Calculated properties

The shifted (110) antiphase boundary in ZnS (F-43m, no. 216) (laterally displaced from the ideal structure) was studied in PBEsol on r²SCAN geometries (remark: not checked against measurements), where its fault energy per unit area equals 519 mJ/m².